Q: What does HISS give for Co<sub>4</sub>V<sub>2</sub>SiGe<sub>3</sub> (space group No. 38) (remark: doubtful: it includes the strain energy of another functional's geometry)?
A: The energy of mixing from Co2VSi2 and Co2VGe2 in the I4/mmm structure is -178.5 meV/atom.

Task: estimate the r2SCAN+rVV10 result for Co<sub>4</sub>V<sub>2</sub>Si<sub>3</sub>Ge (space group No. 38) (remark: doubtful: it includes the strain energy of another functional's geometry).
Answer: energy of mixing from Co2VSi2 and Co2VGe2 in the I4/mmm structure -0.970 meV/atom